DFT results

formula & symmetry & case & theory & result \\
\hline
orthorhombic BiNi & Cmcm, #63 & (010) face & RPA, on RPBE's structures & adsorption energy of CO in the RPA -0.66 eV; adsorption energy of H less that of CO in the RPA 0.76 eV \\
La5ThW2O13Cl5 & P-1 & - & r2SCAN+rVV10 & formation energy -3.30 eV per atom \\
tetragonal VSiO9P2 & P4/ncc, #130 & - & r2SCAN+U & shear modulus 48 GPa; Young's modulus 99 GPa \\
rhombohedral PtY8CaTe8 & R-3, #148 & - & r2SCAN+rVV10 & formation energy -1.61 eV per atom \\